* clean Co(0001), surface Co atom (bonded to H and 9 Co, and to N of the adsorbate; 0.2 Å above the adsorbate-free surface's top heavy atom) beside the adsorbed product of the step NMe2* → MeN=CH2* + H* (earlier: NMe2 is adsorbed alone), coverage 1.19 per nm²: r²SCAN on r²SCAN+rVV10 geometries (remark: the product may have lower forms) initial-state Bader charge of Co (no core hole) 0.26 e, atoms-in-molecules (AIM) charge on Co with the core vacancy present and its charge counted 0.12 e, ground-state μ<sub>spin</sub>(Co) 1.80 μB, local spin moment m<sub>s</sub>(Co) with the core hole present 0.49 μB
* IrSi (Pnma), point defect Co<sub>Ir</sub>: r²SCAN q<sub>Bader</sub>(Co) -0.04 e, Co site moment, m(Co) 1.02 μB, trace of the relaxation volume tensor -3.7 Å³, nearest Co–Si separation 2.38 angstrom, nearest Co–Ir separation 2.76 angstrom
* Ni2Al3 (P-3m1), Co on Ni's site: r²SCAN q<sub>Bader</sub>(Co) -3.29 e, Co site moment, m(Co) 0 μB, trace of the relaxation volume tensor -0.4 Å³, nearest Co–Al separation 2.39 angstrom, nearest Co–Ni separation 2.72 angstrom
* clean Rh(111), Co atom (bonded to N and 3 C) of intact adsorbed Co(CO)3(NO), coverage 1.01 per nm²: r²SCAN on r²SCAN+rVV10 geometries (remark: at best metastable, as a reacted form is lower) initial-state Bader charge of Co (no core hole) 0.63 e, atoms-in-molecules (AIM) charge on Co with the core vacancy present and its charge counted 0.48 e, core-hole-induced increase in the adsorbate's Bader electron count (overestimates CT) 0.96
* an extra Co atom in hydrogenated amorphous silicon carbonitride (SiCN:H) with 21% H, charge 0, mean over cells: r²SCAN (remark: the glass is a bond-switching model; the guest binds to a flaw of the glass in some cells) Bader charge on the cobalt (Co) atom before migration 0.24 e, total magnetisation at the starting point of the migration path 1 μB, nearest-neighbour distance of Co in the initial state of migration 1.88 angstrom, host strain energy at the start of the migration path 0.15 eV
* excess Co atom in BPSG with B:P:Si = 3:2:14, charge +1, mean over cells: r²SCAN (remark: the glass is a bond-switching model) Bader charge on the cobalt (Co) atom at the migration transition state 0.83 e, total magnetisation at the diffusion saddle point 2 μB, distance from Co to its nearest atom at the transition state of migration 2.04 angstrom, elastic strain energy of the glass network at the migration transition state 0.66 eV
* TiSi<sub>2</sub> (Cmcm), Co diffusion via vacancies, on Si's site, paired with a vacancy of Si, axes a < c < b: r²SCAN Q<sub>Bader</sub>(Co), lowest-energy state -0.47 e, Co magnetic moment in the lowest-energy configuration 0.85 μB, relaxation volume in the lowest-energy state -6.5 Å³, closest Co-Si contact in the lowest-energy structure 2.39 angstrom, closest Co-Ti contact in the lowest-energy structure 2.50 angstrom
* TaN (P-62m), Co on N's site: r²SCAN q<sub>Bader</sub>(Co) -1.07 e, Co site moment, m(Co) 0 μB, trace of the relaxation volume tensor 9.5 Å³, nearest Co–Ta separation 2.10 angstrom, nearest Co–N separation 2.15 angstrom